formula, system, functional, remark, mean bond length ⟨r⟩ of the stretching bonds [Å]
α-cristobalite SiO2(101) with 4.9 single silanols per nm², "band of the C-C stretch of CH3 bonded to C (mixed with the rock of CH3 bonded to C; the lower in wavenumber of 2 such; 3 modes per cell) at the reacting site after the step O-H* + Hf(OEt)4 → O-Hf(OEt)3* + EtOH, 1.6 nm² cell", rev-vdW-DF2, the product may have lower forms, 1.521